Relaxed structures from a DFT study of Fe (Im-3m); in shear on (112) along [11-1]

They can include metastable forms, forms that only their symmetry keeps from distorting, and reference structures, such as a clean host or a free molecule. Many lattices were held, and may come from another functional.

The crystal (Fe, net moment 2.1 μB), relaxed in PBEsol with its shear strain held at 1.4% and its other strains free:
{"group": "C2/m", "cell": {"a": 2.767, "b": 3.949, "c": 2.414, "beta": 124.76}, "sites": [["Fe", "2a", 0, 0, 0]]}

The crystal (Fe, net moment 2.1 μB), relaxed in PBEsol with its shear strain held at 3.5% and its other strains free:
{"group": "C2/m", "cell": {"a": 2.737, "b": 3.958, "c": 2.413, "beta": 123.97}, "sites": [["Fe", "2a", 0, 0, 0]]}

The crystal (Fe, net moment 2.1 μB), relaxed in PBEsol with its shear strain held at 7% and its other strains free:
{"group": "C2/m", "cell": {"a": 2.691, "b": 3.974, "c": 2.41, "beta": 122.53}, "sites": [["Fe", "2a", 0, 0, 0]]}

The crystal (Fe, net moment 2.1 μB), relaxed in PBEsol with its shear strain held at 10.5% and its other strains free:
{"group": "C2/m", "cell": {"a": 2.654, "b": 3.986, "c": 2.403, "beta": 120.9}, "sites": [["Fe", "2a", 0, 0, 0]]}

The crystal (Fe, net moment 2.2 μB), relaxed in PBEsol with its shear strain held at 14% and its other strains free:
{"group": "C2/m", "cell": {"a": 2.626, "b": 3.995, "c": 2.396, "beta": 119.14}, "sites": [["Fe", "2a", 0, 0, 0]]}

The crystal (Fe, net moment 2.2 μB), relaxed in PBEsol with its shear strain held at 17.5% and its other strains free:
{"group": "C2/m", "cell": {"a": 2.599, "b": 4.01, "c": 2.387, "beta": 117.33}, "sites": [["Fe", "2a", 0, 0, 0]]}

The crystal (Fe, net moment 2.2 μB), relaxed in PBEsol with its shear strain held at 21% and its other strains free:
{"group": "C2/m", "cell": {"a": 2.57, "b": 4.026, "c": 2.381, "beta": 115.57}, "sites": [["Fe", "2a", 0, 0, 0]]}

The crystal (Fe, net moment 2.2 μB), relaxed in PBEsol with its shear strain held at 24.5% and its other strains free:
{"group": "C2/m", "cell": {"a": 2.542, "b": 4.046, "c": 2.374, "beta": 113.79}, "sites": [["Fe", "2a", 0, 0, 0]]}

The crystal (Fe, net moment 2.2 μB), relaxed in PBEsol with its shear strain held at 28% and its other strains free:
{"group": "C2/m", "cell": {"a": 2.515, "b": 4.066, "c": 2.369, "beta": 111.99}, "sites": [["Fe", "2a", 0, 0, 0]]}

The crystal (Fe, net moment 2.2 μB), relaxed in PBEsol with its shear strain held at 31.5% and its other strains free:
{"group": "C2/m", "cell": {"a": 2.493, "b": 4.085, "c": 2.364, "beta": 110.16}, "sites": [["Fe", "2a", 0, 0, 0]]}

The crystal (Fe, net moment 2.1 μB), relaxed in PBEsol with its shear strain held at 38.5% and its other strains free:
{"group": "C2/m", "cell": {"a": 2.422, "b": 4.163, "c": 2.354, "beta": 106.62}, "sites": [["Fe", "2a", 0, 0, 0]]}

The crystal (Fe, net moment 2.2 μB), relaxed in PBEsol with its shear strain held at 35% and its other strains free:
{"group": "C2/m", "cell": {"a": 2.468, "b": 4.11, "c": 2.359, "beta": 108.32}, "sites": [["Fe", "2a", 0, 0, 0]]}

The crystal (Fe, net moment 2.6 μB), relaxed in r2SCAN with its shear strain held at 1.4% and its other strains free:
{"group": "C2/m", "cell": {"a": 2.839, "b": 4.06, "c": 2.479, "beta": 124.8}, "sites": [["Fe", "2a", 0, 0, 0]]}

The crystal (Fe, net moment 2.6 μB), relaxed in r2SCAN with its shear strain held at 3.5% and its other strains free:
{"group": "C2/m", "cell": {"a": 2.803, "b": 4.079, "c": 2.479, "beta": 124.08}, "sites": [["Fe", "2a", 0, 0, 0]]}

The crystal (Fe, net moment 2.6 μB), relaxed in r2SCAN with its shear strain held at 7% and its other strains free:
{"group": "C2/m", "cell": {"a": 2.742, "b": 4.121, "c": 2.476, "beta": 122.85}, "sites": [["Fe", "2a", 0, 0, 0]]}

The crystal (Fe, net moment 2.7 μB), relaxed in r2SCAN with its shear strain held at 10.5% and its other strains free:
{"group": "C2/m", "cell": {"a": 2.693, "b": 4.15, "c": 2.475, "beta": 121.44}, "sites": [["Fe", "2a", 0, 0, 0]]}

The crystal (Fe, net moment 2.7 μB), relaxed in r2SCAN with its shear strain held at 14% and its other strains free:
{"group": "C2/m", "cell": {"a": 2.651, "b": 4.175, "c": 2.472, "beta": 119.88}, "sites": [["Fe", "2a", 0, 0, 0]]}

The crystal (Fe, net moment 2.7 μB), relaxed in r2SCAN with its shear strain held at 17.5% and its other strains free:
{"group": "C2/m", "cell": {"a": 2.616, "b": 4.2, "c": 2.464, "beta": 118.14}, "sites": [["Fe", "2a", 0, 0, 0]]}

The crystal (Fe, net moment 2.7 μB), relaxed in r2SCAN with its shear strain held at 21% and its other strains free:
{"group": "C2/m", "cell": {"a": 2.589, "b": 4.227, "c": 2.446, "beta": 116.12}, "sites": [["Fe", "2a", 0, 0, 0]]}

The crystal (Fe, net moment 2.7 μB), relaxed in r2SCAN with its shear strain held at 24.5% and its other strains free:
{"group": "C2/m", "cell": {"a": 2.565, "b": 4.252, "c": 2.434, "beta": 114.16}, "sites": [["Fe", "2a", 0, 0, 0]]}

The crystal (Fe, net moment 2.8 μB), relaxed in r2SCAN with its shear strain held at 28% and its other strains free:
{"group": "C2/m", "cell": {"a": 2.545, "b": 4.272, "c": 2.425, "beta": 112.22}, "sites": [["Fe", "2a", 0, 0, 0]]}

The crystal (Fe, net moment 2.8 μB), relaxed in r2SCAN with its shear strain held at 31.5% and its other strains free:
{"group": "C2/m", "cell": {"a": 2.529, "b": 4.29, "c": 2.418, "beta": 110.27}, "sites": [["Fe", "2a", 0, 0, 0]]}

The crystal (Fe, net moment 2.8 μB), relaxed in r2SCAN with its shear strain held at 38.5% and its other strains free:
{"group": "C2/m", "cell": {"a": 2.51, "b": 4.319, "c": 2.408, "beta": 106.33}, "sites": [["Fe", "2a", 0, 0, 0]]}

The crystal (Fe, net moment 2.8 μB), relaxed in r2SCAN with its shear strain held at 35% and its other strains free:
{"group": "C2/m", "cell": {"a": 2.518, "b": 4.306, "c": 2.413, "beta": 108.31}, "sites": [["Fe", "2a", 0, 0, 0]]}

The crystal (Fe, net moment 2.2 μB), relaxed in RPBE with its shear strain held at 1.4% and its other strains free:
{"group": "C2/m", "cell": {"a": 2.84, "b": 4.05, "c": 2.477, "beta": 124.75}, "sites": [["Fe", "2a", 0, 0, 0]]}

The crystal (Fe, net moment 2.2 μB), relaxed in RPBE with its shear strain held at 3.5% and its other strains free:
{"group": "C2/m", "cell": {"a": 2.812, "b": 4.055, "c": 2.477, "beta": 123.92}, "sites": [["Fe", "2a", 0, 0, 0]]}

The crystal (Fe, net moment 2.3 μB), relaxed in RPBE with its shear strain held at 7% and its other strains free:
{"group": "C2/m", "cell": {"a": 2.774, "b": 4.064, "c": 2.472, "beta": 122.36}, "sites": [["Fe", "2a", 0, 0, 0]]}

The crystal (Fe, net moment 2.3 μB), relaxed in RPBE with its shear strain held at 10.5% and its other strains free:
{"group": "C2/m", "cell": {"a": 2.74, "b": 4.08, "c": 2.464, "beta": 120.67}, "sites": [["Fe", "2a", 0, 0, 0]]}

The crystal (Fe, net moment 2.3 μB), relaxed in RPBE with its shear strain held at 14% and its other strains free:
{"group": "C2/m", "cell": {"a": 2.707, "b": 4.098, "c": 2.456, "beta": 118.95}, "sites": [["Fe", "2a", 0, 0, 0]]}

The crystal (Fe, net moment 2.3 μB), relaxed in RPBE with its shear strain held at 17.5% and its other strains free:
{"group": "C2/m", "cell": {"a": 2.675, "b": 4.117, "c": 2.449, "beta": 117.22}, "sites": [["Fe", "2a", 0, 0, 0]]}

The crystal (Fe, net moment 2.4 μB), relaxed in RPBE with its shear strain held at 21% and its other strains free:
{"group": "C2/m", "cell": {"a": 2.646, "b": 4.136, "c": 2.442, "beta": 115.45}, "sites": [["Fe", "2a", 0, 0, 0]]}

The crystal (Fe, net moment 2.4 μB), relaxed in RPBE with its shear strain held at 24.5% and its other strains free:
{"group": "C2/m", "cell": {"a": 2.62, "b": 4.154, "c": 2.436, "beta": 113.66}, "sites": [["Fe", "2a", 0, 0, 0]]}

The crystal (Fe, net moment 2.4 μB), relaxed in RPBE with its shear strain held at 28% and its other strains free:
{"group": "C2/m", "cell": {"a": 2.599, "b": 4.173, "c": 2.43, "beta": 111.82}, "sites": [["Fe", "2a", 0, 0, 0]]}

The crystal (Fe, net moment 2.4 μB), relaxed in RPBE with its shear strain held at 31.5% and its other strains free:
{"group": "C2/m", "cell": {"a": 2.583, "b": 4.191, "c": 2.426, "beta": 109.96}, "sites": [["Fe", "2a", 0, 0, 0]]}

The crystal (Fe, net moment 2.4 μB), relaxed in RPBE with its shear strain held at 38.5% and its other strains free:
{"group": "C2/m", "cell": {"a": 2.562, "b": 4.222, "c": 2.419, "beta": 106.17}, "sites": [["Fe", "2a", 0, 0, 0]]}

The crystal (Fe, net moment 2.5 μB), relaxed in RPBE with its shear strain held at 42% and its other strains free:
{"group": "C2/m", "cell": {"a": 2.549, "b": 4.252, "c": 2.418, "beta": 104.33}, "sites": [["Fe", "2a", 0, 0, 0]]}

The crystal (Fe, net moment 2.4 μB), relaxed in RPBE with its shear strain held at 35% and its other strains free:
{"group": "C2/m", "cell": {"a": 2.57, "b": 4.207, "c": 2.422, "beta": 108.07}, "sites": [["Fe", "2a", 0, 0, 0]]}
